Computed values

O interstitial in amorphous InGaZnO4, at a site where it rests at charge 0 as a peroxide ion, with O bonded to Ga at 1.99 Å, Zn at 2.06 Å, In at 2.30 Å, and O bonded to Zn at 1.99 Å, Zn at 2.20 Å by r2SCAN (remark: a learned potential made the glass; not checked against measurements, and a related check on crystals missed; one site in one model) => transition level above valence band (0/-2) 0.14 eV